DFT results

According to rev-vdW-DF2, the SiHCl3* → SiCl3* + H* reaction on dmap-precovered (1.9 dmap/nm²) NiSi(111) with Ni/Si termination (1.54 nm² cell, dmap: 1-dimethylamino-2-propoxide) (remark: this method missed its lab check on clean surfaces' barriers; the layer has a lower arrangement that the search missed; the barrier may be too low, as DFT didn't follow the whole path) has an activation barrier from the adsorbed reactant of 0.39 eV and an energy of the transition state relative to the gas-phase reactant of 0.00 eV.
At the r²SCAN ΔSCF on HSE06 geometries level, an Al atom (bonded to 4 O at 1.71 to 1.84 Å; 2.7 Å from the defect's centre; 0.2 Å into the amorphous In3GaZn2O8 from the interface) at an O vacancy (charge +2; 1.2 Å into the amorphous Al2O3 from the interface) in a stack of all-amorphous Al2O3-on-In3GaZn2O8 stack (remark: atoms' shifts narrowly missed their lab check; one small model of the interface; includes a wider rearrangement of the stack; the frozen core made Al's shifts 12% off in test molecules) shows a core-level Al 2p binding-energy shift (relative to the same atom without the defect) of 0.48 eV.
At the HISS level, a Tc-on-Mg substitution (Tc_Mg) in periclase (magnesia) (total spin moment of 2 μB in the +3 charge state and 3 μB in the +2 charge state) (remark: such values missed their lab check) shows a relaxation energy (charge +3, from the geometry of charge +2) of 1.19 eV, a Huang Rhys factor (charge +3, from the geometry of charge +2) of 14, an effective phonon energy (charge +3, along the +3/+2 configuration coordinate) of 79 meV, a relaxation energy (charge +2, from the geometry of charge +3) of 1.24 eV, a Huang Rhys factor (charge +2, from the geometry of charge +3) of 15 and an effective phonon energy (charge +2, along the +3/+2 configuration coordinate) of 77 meV.
According to B3LYP-D4/C-PCM, In(OH)2(H2O)-OZn(OH)(H2O)2 (solvent: water) (unreacted, with the bond to be attacked shown as a dash) has a In-O distance (bond to the leaving group) of 2.133 Å.
According to r²SCAN+rVV10//rev-vdW-DF2, the reaction TiBr* → Ti* + Br* on Al-terminated Al3Ti(110) precovered with 5.7 Al(CH3) per nm² (1.4 nm² cell) (remark: the same calculation in rev-vdW-DF2 missed its lab check on clean surfaces' barriers; the layer rearranges into a lower form than its reference; an adsorbed state may be short-lived; the layer has a lower arrangement that the search missed; the barrier may be too high, as the path starts above the reactants' lowest state; the saddle has no imaginary mode on a rigid slab; counts from the reactant's rearranged layer; the top may be too high, as its layer is in a higher form than the reactant's; the search may have missed a lower arrangement of the layer) has a reverse activation barrier from the separately adsorbed products of 1.07 eV.
At the r²SCAN+rVV10 level, a surface O atom (bonded to H and In; accepting an H bond from O, donating an H bond to O; level with the adsorbate-free surface's top heavy atom) beside the adsorbed product of the step O-Si(OEt)3* + H2O → O-Si(OH)(OEt)2* + EtOH (earlier: Si(OEt)4 binds at O-H and loses OEt as EtOH) on amorphous InGaZnO4 surface at a coverage of 6.9 OH per nm² (areal coverage of 0.86 per square nanometer) (remark: one small patch, and a learned potential made the glass; the surface is metastable, as it has a lower form; the product may have lower forms) shows a bond length O-H of 0.97 Å, a bond length O-In of 2.06 Å, a hydrogen-bond length from H to its acceptor (donated to O) of 2.13 Å and a hydrogen-bond length from H to its acceptor (accepted from O) of 1.68 Å.
According to rev-vdW-DF2, the band of the C-C stretch of CH bonded to two C (mixed with the Si-C stretch of C bonded to two C and Si; bend of CH bonded to two C; the 4th highest in wavenumber of 4 such; one mode per cell) at the reacting site after the step Si-H* + SiPh(OMe)3 → Si-SiPh(OMe)2* + MeOH on dimerized Si(100) slab (2×1 reconstruction, one terminal H per dimer atom) (cell area 1.2 nm²) (remark: not checked against measurements; the product may have lower forms) has an infrared intensity (per cell, field normal to the surface) of 6.0 km/mol.
At the r²SCAN with a full core hole level, an O atom (neighbours Zn at 1.98 Å (which has 5 O), In at 2.14 Å (6 O), In at 2.22 Å (4 O), In at 2.35 Å (6 O); 3.53 Å from the defect) at an O vacancy (charge 0; the missing O was bonded to 1 In, 1 Ga and 1 Zn; nearest metals In at 1.8 Å, Ga at 2.0 Å, Zn at 2.2 Å, In at 3.3 Å and In at 3.5 Å) in amorphous oxide with a metal composition of In:Ga:Zn = 2:3:1 (remark: such values missed their lab check; a learned potential made the glass; includes a lasting rearrangement of the glass) shows a shift of the onset of the O K-edge absorption (relative to the same atom without the defect) of -0.20 eV and a shift of the centroid of the O K-edge absorption (relative to the same atom without the defect) of 0.19 eV.
At the HSE06 on r²SCAN geometries level, cubic cadmium(II) selenide (space group F-43m, cubic) (tensile loading in the [111] direction, uniaxial stress state) (remark: on a coarse k-mesh that may miss the band edges) shows a band gap (at r2SCAN's highest stress) of 0.81 eV.
At the ωB97M-V/SMD//B3LYP-D4 level, the transition state in the aqueous oxidation of the Ge-Ge bond of GeH3-GeH3 (a cluster model of germanium) by H2O2 with NH3 (3 further explicit waters, etchant at 1 mol/L, its parts already together, one-step oxidation; at this point: 2 Ge-O bonds form, Ge-Ge breaks and O-O breaks) shows a Ge-Ge Wiberg bond order (bond to the leaving group) of 0.72, an intrinsic atomic orbital charge on the central Ge of 0.35 e, an intrinsic atomic orbital charge on the leaving Ge of 0.37 e and a Ge-O Wiberg bond order (forming bond) of 0.29.
According to harmonic transition-state theory on optB88-vdW//rev-vdW-DF2, the reaction Mo(NH3)P(PF3)3* → Mo(NH3)(PF3)3* + P* on Mo/N-terminated β-Mo2N(001) (remark: the same calculation in rev-vdW-DF2 missed its lab check on barriers; the barrier may be too low, as DFT didn't follow the whole path) has a log10 of the forward rate constant in s⁻¹ (200 °C) of 9.5, a log10 of the forward rate constant in s⁻¹ (300 °C) of 9.9, a log10 of the forward rate constant in s⁻¹ (400 °C) of 10.2 and a log10 of the backward rate constant in s⁻¹ (300 °C, per site at unit coverages) of 4.6.
According to transition-state theory on r²SCAN+rVV10, the reaction Si-H + HCl → Si-Cl + H2 of one molecule with one Si-H bond in silicon-rich hydrogenated amorphous silicon nitride (SiN:H) with 13% H (modelled as Si52N56H16) (at one 1.5 Å bond picked for a low transition state and for a low product, with the attacked Si bonded to 1 H, 2 N and 1 Si, and the leaving H to 1 Si) (remark: not checked against measurements; the glass is a bond-switching model; no tunnelling or back reaction) has a log10 of the prefactor in s⁻¹ (including the zero-point term, 900 °C) of 13.5.
At the DD-PBE0 on HSE06 geometries level, C on O's site next to Y on Hf's site in HfZrO4 (space group Pc) (polar orthorhombic phase, Hf and Zr in alternate (001) planes, charge 0, spin 1/2, on the O site with 2 Hf and 2 Zr at a mean 2.19 Å, about C1 symmetry, nucleus: Y with 7 O at 2.16 to 3.02 Å and 1 C at 2.61 Å, part of the defect, 2.61 Å from the atom with the most spin) (remark: this charge is never the stable one; the isotropic part lacks core polarization) shows an isotropic ⁸⁹Y hyperfine coupling a of -10.4 MHz and an axial ⁸⁹Y hyperfine coupling b (A∥ = a + 2b) of -2.83 MHz.
At the r²SCAN on HSE06 geometries level, the Sr-H pair (Sr_Hf–H_i) in polar orthorhombic hafnium dioxide (space group Pca2_1, orthorhombic) (charge 0, spin 1/2, about C1 symmetry, nucleus: Hf with 7 O at 2.01 to 2.26 Å, 2.08 Å from the atom with the most spin) (remark: this charge is never the stable one; the electron may be partly the host's own; the isotropic part lacks core polarization) shows an isotropic ¹⁷⁷Hf hyperfine coupling a of -23.4 MHz and an axial ¹⁷⁷Hf hyperfine coupling b (A∥ = a + 2b) of -0.75 MHz.
At the rev-vdW-DF2 level, an ordered monolayer of the thiol C10H5F17S (R-SH → RS* + ½ H2, R = 1H,1H,2H,2H-perfluorodecyl) on bare WC(0001), ending in W (surface density 3.42 molecules per nm², 1 in each cell) (remark: not checked against measurements) shows a reaction energy per molecule (from the uncoated surface and the gas, negative if favourable) of -3.18 eV, a reaction energy per area (from the uncoated surface and the gas, negative if favourable) of -10.9 eV/nm² and a work function of the uncoated surface of 5.12 eV.
At the HSE06 (partly with r²SCAN force constants) + T-matrix level, a Ge-on-Al substitution (Ge_Al) in sapphire (aluminium oxide) (q = -3, Ge displaced from the lattice site after relaxation) (remark: not checked against measurements; the defect's scattering is probably a little low; a charged defect's resonance can depend on the cell's size) shows a lowest resonant phonon-scattering frequency (sharp or broad, from the scattering phase shifts) of 3.1 THz.